First-principles data

Calculations on Rb2MnVF6 (Fm-3m) with r²SCAN+U yield an enthalpy of formation of -3.06 eV atom⁻¹.